First-principles data

Calculations on Al substituting for Zn (next to 3 Au, 4 Pt and 5 Zn) in Pt2AuZn6 (C2/m) (1 in 24) with HSE06 yield a DOS near E_F (about ±0.4 eV) of 0.223 states/eV per atom.
With LDA, we obtain for the (010) surface of Y6Rh5Cu (Cmmm) (21.5 Å film) a DOS near E_F (about ±0.2 eV) of 0.562 states/eV per atom.
Calculations on a 2D sheet of GeSeTe (Pmm2) (5 layers) with rVV10 yield a DOS near E_F (about ±0.2 eV) of 0.396 states/eV per atom.
With r2SCAN, we obtain for N substituting for O in MgZr3O (Pm-3m) (1 in 8) a substitutional energy of 1.38 eV.